DFT results

Ga7AlAs8 in F-43m, C on Al's site, an ordered alloy, with the pure elements as reservoirs / r2SCAN with HSE06 band edges (remark: not checked against measurements) / formation energy for E$_F$ in the middle of the band gap 5.26 eV / thermodynamically stable charge state at E$_F$ = E$_{VBM}$ + E$_g$/2 1 e